Formula; Symmetry; System; Theory; Remark; Result
amorphous In-Ga-O with In:Ga = 3:1; -; "O atom (neighbours In at 2.11 Å (which has 4 O), In at 2.19 Å (6 O), In at 2.27 Å (6 O), In at 2.45 Å (5 O); 2.59 Å from the defect) at an O vacancy (charge +2; the missing O was bonded to 3 In; nearest metals In at 2.3 Å, In at 2.5 Å, In at 2.6 Å, In at 2.6 Å and Ga at 3.5 Å)"; HSE06 on r²SCAN geometries; "such values missed their lab check; a learned potential made the glass"; "nuclear quadrupole coupling constant C_Q of ¹⁷O -4.41 MHz; electric field gradient asymmetry parameter 0.45"
Ru(0001) (clean surface); -; reaction HexSH → C6H13S* + H* (HexSH = hexanethiol), 1.01 nm² surface unit cell; r²SCAN+rVV10; not checked against measurements; E(adsorbed products) − E(separated reactants) -3.76 eV
amorphous mixed oxide of indium, gallium and zinc in the atomic proportions 4:1:1; -; O atom (neighbours Zn at 2.00 Å (which has 4 O), In at 2.11 Å (5 O), In at 2.36 Å (5 O), In at 2.41 Å (5 O)), sample 3, generated by quenching, no defect introduced, smeared by 1 eV, energy axis anchored to the peak position measured for ZnO; r²SCAN with half a core hole; "not checked against measurements; a learned potential made the glass"; "O K-edge XAS peak cross-section (1st of 2 peaks) 1.35 Mb; O K-edge absorption cross section at the 2nd of 2 peaks 0.92 Mb"
reaction Hf(N(CH3)2)* → Hf(CH3NCH2)* + H* on Hf/N-terminated HfN(100); -; -; rev-vdW-DF2; "the program warned about an electronic state; the barrier may be too low, as DFT didn't follow the whole path"; "TS C···H distance (bond cleavage) 1.49 Å; modulus of the imaginary harmonic frequency of the transition structure on a rigid slab 1131 cm⁻¹; net Bader charge on the adsorbate in the activated complex -0.17 e; ZPVE correction to the forward barrier height -0.15 eV"
an isolated pair of neutral Cr and Pt atoms; -; lowest electronic state found, relative to the separate atoms; scalar-relativistic MP2; "not checked against measurements; lacks spin-orbit coupling, which matters here"; "potential energy of interaction with the atoms 1 Å apart 141.7 eV; potential energy of interaction with the atoms 1.1 Å apart 84.87 eV; potential energy of interaction with the atoms 1.2 Å apart 50.27 eV; potential energy of interaction with the atoms 1.3 Å apart 29.04 eV; potential energy of interaction with the atoms 1.6 Å apart 4.240 eV"
wurtzite AlN co-doped with Zn (8.33% of cation sites) and Zr (8.33% of cation sites); -; (0001)-oriented film at 0% biaxial strain, single Al40Zn4Zr4N48 special quasirandom structure, monodomain; DFT (r2SCAN); not checked against measurements; "elastic stiffness constant C11 357 GPa; elastic stiffness constant C12 141 GPa; elastic stiffness constant C13 114 GPa; elastic stiffness constant C33 322 GPa; elastic stiffness constant C44 105 GPa"
bare monoclinic HfO2(-111); -; "Cl atom (bonded to Ti, and to Hf of the surface; one of 3 alike) of intact adsorbed TiCl4, coverage 0.76 per nm²"; r²SCAN ΔSCF on r²SCAN+rVV10 geometries; not checked against measurements; "Cl 2p3/2 BE shift (reference: Cl attached to Ti in TiCl4 vapor) -1.78 eV; initial-state contribution to the Cl 2p3/2 core-level shift relative to Cl bonded to Ti in gas-phase TiCl4 -0.63 eV; final-state contribution to the Cl 2p3/2 core-level shift relative to Cl bonded to Ti in gas-phase TiCl4 -1.15 eV"
(100)-oriented Si0.5Ge0.5 with a 2×1 surface whose dimer atoms each carry one H; -; etch step (*GeH)(*Si)2SiH + HCl(g) → (*GeH)(*Si)SiHCl + *SiH (HCl breaking the Si-Si back bond), reacting Si initially bonded to H (1.49 Å), Si (2.35 Å), Si (2.36 Å) and Ge (2.46 Å), breaking the 2.36 Å bond, cell area 1.22 nm²; r²SCAN+rVV10; one random arrangement of the alloy; "Si-Cl distance at the transition state (a bond that the reaction forms) 2.85 Å; Si-H distance at the transition state (a bond that the reaction forms) 1.68 Å; scissile Cl–H bond length in the transition structure 1.94 Å; TS bond distance of the Si–Si bond cleaved in the reaction 2.75 Å; TS imag. freq. (lower limit) 368 cm⁻¹"
hexagonal TaSi2 (tantalum disilicide); P6222; Au dopant on a Si site (Au_Si), element-rich limits at μ_i = μ_i(pure element) or where a vacancy formation energy reaches zero, other compounds neglected; optB86b-vdW on r²SCAN geometries; not checked against measurements; "solution energy of Au under Ta-rich conditions, relative to bulk Au 0.67 eV; solution energy of Au under Si-rich conditions, relative to bulk Au 1.35 eV"
bare α-quartz SiO2(0001), closed by siloxane bridges; -; etch step (*O)4Si + HF(g) + NH3(g) → (*O)3SiF + *OH + NH3(g) (HF breaking the Si-O back bond, with NH3 as the proton's relay), 1.44 nm² supercell; HSE06-D3(BJ)//r²SCAN+rVV10 with a CCSD(T) cluster correction; not checked against measurements; simultaneous adsorption energy of both reactant molecules (below zero when bound) -0.83 eV
wurtzite aluminium nitride; -; O–Y defect pair (O_N–Y_Al), ground-state structure at each charge state q; hybrid DFT (HSE06); not checked against measurements; "change in charged-state formation energy at E_F = VBM, q = -1, hydrostatic ΔV/V = -1.5% 354 meV; change in charged-state formation energy at E_F = VBM, q = -1, hydrostatic ΔV/V = +1.5% -348 meV; change in defect formation energy at -2% biaxial strain in the (001) plane for charge state -1, with the Fermi level at the VBM 827 meV; change in defect formation energy at +2% biaxial strain in the (001) plane for charge state -1, with the Fermi level at the VBM -857 meV; formation enthalpy change of the defect in charge state -1 with uniaxial loading along [100] to -1% strain, preferred orientation, Fermi energy at the valence-band edge 145 meV; formation enthalpy change of the defect in charge state -1 with uniaxial loading along [100] to +1% strain, preferred orientation, Fermi energy at the valence-band edge -166 meV"
CNH(ads) on NiSi2(111) with Si termination; -; -; rev-vdW-DF2; -; "net atoms-in-molecules (AIM) charge of the adsorbate -1.89 e; adsorption-induced work function shift Δφ for a surface area of 1.15 nm² per adsorbate -0.24 eV; largest harmonic frequency of the adsorbed species 3421 cm⁻¹"
amorphous mixed oxide of indium, gallium and zinc in the atomic proportions 2:2:1; -; "O atom (bonded to 3 Ga; 3.17 Å from the defect) at interstitial H (charge +1; as a hydroxyl; nearest metals Ga at 2.3 Å, Ga at 2.5 Å, Ga at 2.5 Å, In at 2.6 Å and Zn at 3.0 Å)"; DFT (r2SCAN); "such values missed their lab check; a learned potential made the glass"; "nuclear quadrupole coupling constant C_Q of ¹⁷O -2.84 MHz; electric field gradient asymmetry parameter 0.85"
fluorine interstitial (F_i) in a-In-Ga-Zn-O with In:Ga:Zn = 1:3:6; -; charge -1, as a fluoride ion, with F bonded to Zn at 2.11 Å, In at 2.15 Å, Zn at 2.35 Å; DFT (r2SCAN); a learned potential made the glass; "highest harmonic wavenumber of the defect with the host atoms frozen 379 cm⁻¹; QTAIM charge of that F atom -0.81 e"
gaseous WCl5; -; 10 Pa in 100 Pa of N2; ωB97M-V//PBE0-D3(BJ); "not checked against measurements; spin-orbit coupling is treated only roughly; a ground state's spin is unsure"; "log10 of the equilibrium monomer fraction at 100 °C, per formula unit 0.0; log10 of the equilibrium monomer fraction at 200 °C, per formula unit 0.0; log10 of the equilibrium monomer fraction at 300 °C, per formula unit 0.0; log10 of the equilibrium monomer fraction at 400 °C, per formula unit 0.0"
gas-phase dissociative ionization e⁻ + BMe2(OSiMe3) → BMe(OSiMe3) + CH3⁺ + 2 e⁻; -; -; PBE0-D3(BJ)//ωB97X-D3(BJ); not checked against measurements; thermodynamic energy threshold E_thr at 0 K 14.18 eV